DFT results

With GFN1-xTB (tight binding), we obtain for cubic Ga4SbN3 (space group P-43m) an average volume per atom of 16.3 Å³/atom.
Calculations on orthorhombic intermetallic Cu4In3Sn (space group Pmm2) with r2SCAN meta-GGA yield a longest Sn bond length in the first coordination shell of 2.787 Å.
With DFT (PBEsol), we obtain for tetragonal intermetallic Fe3PtNi (space group P4mm) (+2.4% uniaxial deformation along [001]) (remark: doubtful) a total magnetic moment per atom of 1.80 μB per atom.
With DFT (PBEsol), we obtain for an isolated sheet of BiSb3Se2Te4 (uniaxial Δa/a0 = +1% at fixed transverse dimensions, with a the shortest lattice vector) a calculated band gap of 0.60 eV.
Calculations on hexagonal yttria (space group P-3m1) (-0.5% equibiaxial strain in (0001)) with DFT (PBEsol) yield a harmonic mean of the directional hole effective masses of 0.869 m0.
Calculations on orthorhombic Ca3SiSe (space group Imma) (-1% equibiaxial strain in (001)) with MACE-MPA-0+D3(BJ) (machine-learned potential) yield a strain energy per atom of 0.781 meV per atom and an average in-plane normal stress (+ tensile, − compressive) of -0.442 GPa.
Calculations on monoclinic Mn3FeF10 (manganese iron fluoride) (space group P21/c) with PBE+U yield a total magnetic moment per atom of 1.36 μB per atom.
Calculations on hexagonal Nb3CN2 (space group P-6m2) (-4.5% equibiaxial strain in (0001)) with DFT (PBE) yield a N(E) within ~0.2 eV of EF of 0.367 states/eV per atom, a strain energy per atom of 107.5 meV per atom and an average in-plane normal stress (+ tensile, − compressive) of -37.00 GPa.
Calculations on tetragonal intermetallic TiAgGa2 (space group P4/mmm) with PET-OMat-S (machine-learned potential) yield an average volume per atom of 16.4 Å³/atom.
With SevenNet-l3i5 (machine-learned potential), we obtain for Zr3Ge3N8 (space group C2) (-1% biaxial strain in the (100) plane) an average volume per atom of 12.9 Å³/atom.
With DFT (PBEsol), we obtain for rhombohedral CdPbSe2 (cadmium lead selenide) (space group R-3m) an elastic stiffness coefficient c33 of 86.45 GPa, an elastic stiffness coefficient c44 of 30.33 GPa, a Poisson's ratio (Hill) of 0.325, a polycrystalline P-wave velocity of 3.487 km s⁻¹, a vt (polycrystal) of 1.777 km s⁻¹ and a Debye temperature ΘD from the average sound velocity of 202.0 K.
Calculations on In3GaSe2S2 (space group P3m1) with DFT-LDA (remark: doubtful: it includes the strain energy of another functional's geometry) yield a heat of formation of -0.54 eV atom⁻¹.
With MACE-MPA-0+D3(BJ) (machine-learned potential), we obtain for cubic Ba2Ta2O7 (barium tantalum oxide) (space group Fd-3m) a GH of 76.99 GPa, a VRH Young's modulus of 196.1 GPa, an elastic stiffness coefficient c11 of 220.5 GPa, an elastic stiffness coefficient c12 of 106.2 GPa, an elastic stiffness coefficient c44 of 94.01 GPa and a Poisson's ratio (Hill) of 0.274.
Calculations on rhombohedral Mg2TiSiO6 (space group R3) with DFT (PBEsol) yield an average volume per atom of 9.5 Å³/atom.
Experiment gives TiO2 (rutile, P42/mnm) a highest zone-centre phonon of 826 cm⁻¹ (single crystal, B2g mode). With PBE+U, we obtain for TiO2 (space group P42/nmc) (remark: without LO-TO splitting) a maximum zone-center phonon frequency (no LO-TO splitting) of 652 1/cm.
Experiment gives PtSn (niggliite, nickeline group, P63/mmc) a density of 13.18 g/cm³. With DFT (PBEsol), we obtain for cubic intermetallic PtSn (space group Pm-3m) a ρ of 14.16 g cm⁻³, a mean NN distance of 2.880 Å, a lattice parameter a of 3.326 Å and a ⟨d⟩ from the Pt site to its 8 NNs of 2.880 Å.
With MACE-MPA-0 (machine-learned potential), we obtain for Na2YAgBr6 (space group Fm-3m) (remark: without LO-TO splitting) a maximum zone-center phonon frequency (no LO-TO splitting) of 185 1/cm.
Calculations on rhombohedral La5YO9 (lanthanum yttrium oxide) (space group R3) (+3.6% (0001) biaxial strain, out-of-plane dimension fixed) with HSE06@PBE yield a calculated band gap of 5.39 eV.
Calculations on rhombohedral InScGaAlO6 (space group R3) with DFT (PBEsol) yield an average volume per atom of 10.6 Å³/atom.
Calculations on rhombohedral Hf2Zr2C3P (space group R-3m) with PET-MAD-S 1.6 (machine-learned potential) yield a K0 of 190 GPa.
With DFT-LDA, we obtain for trigonal Pd3P2S8 (palladium thiophosphate) (space group P-3m1) a harmonic mean of the directional hole effective masses of 1.210 m0.
With DFT (PBEsol), we obtain for monoclinic CoNi4Si10 (cobalt nickel silicide) (space group C2/m) a N(E) within ~0.4 eV of EF of 0.221 states/eV per atom.
With DFT (PBEsol), we obtain for BaSrTi2O6 (space group Amm2) (+2.4% biaxial strain in the (001) plane, other dimensions held) a softest optical mode frequency at q = 0 (negative if unstable) of -192.9 1/cm.
With DFT (PBE), we obtain for orthorhombic SnSi4C5 (space group Imm2) a longest Sn bond length in the first coordination shell of 2.169 Å.